Computed values

bare RuO2(110), reaction H2 → H* + H* (dissociative adsorption), 1.18 nm² cell | transition-state theory on r2SCAN+rVV10 (remark: this method missed its lab check on barriers; r2SCAN+rVV10's magnetism here may be an artefact) | log10 k (s⁻¹) for barrier crossing from the adsorbed state, 300 °C: 9.6 | log10 k (s⁻¹) for barrier crossing from the adsorbed state, 400 °C: 10.0
the reaction MoOCl4* → MoCl4* + O* on Mo(321) precovered with 7.2 CH3 per nm², 1.11 nm² cell | optB88-vdW//rev-vdW-DF2 (remark: the same calculation in rev-vdW-DF2 missed its lab check on clean surfaces' barriers; the layer rearranges into a higher form than its reference, and a lower one may exist; the barrier may be too high, as the path starts above the reactants' lowest state; the search may have missed a lower arrangement of the layer) | activation energy (Ea) relative to the adsorbed reactant state: 1.50 eV
breaking of the Sc-N bond in a cluster model of ScN, ScF2(H2O)-NHSc(OH)2(H2O), on reaction with HCl in the aqueous phase, 3 additional explicit water molecules, 1 M preassociated etchant, incoming ligand binds to the metal first | ωB97M-V/SMD//B3LYP-D4 (remark: this method missed its lab check; includes the metal's uptake of water; the metal may hold too few waters; forms with a further bridge, which can be much lower, were left out) | ΔGRC relative to isolated reactants (T = 25 °C): -133.1 kJ mol⁻¹ | relative Gibbs energy of TS1 (Sc-Cl formation, 25 °C, separated reactants taken as zero): -113.9 kJ mol⁻¹ | relative Gibbs energy ΔG of the intermediate (bond uncleaved, incoming non-water group bound to the metal, 25 °C, separated reactants as zero): -144.4 kJ mol⁻¹ | Gibbs free energy ΔG at 25 °C of the second transition state, in which the Sc–N bond breaks and H is transferred, referenced to infinitely separated reactants: -84.9 kJ mol⁻¹ | ΔG of the product complex vs. separated reactants (25 °C): -193.3 kJ mol⁻¹
bare CoSi2(111), ending in a Si-Co-Si trilayer, ordered monolayer of the amine C18H39N (R-NH2 → RNH2*, R = octadecyl), grafting density 3.28 molecules/nm², 2 per simulation cell | rev-vdW-DF2 (remark: this kind of calculation missed its lab check; such tilts were far too large) | average inclination of the tails to the substrate normal: 54.5 deg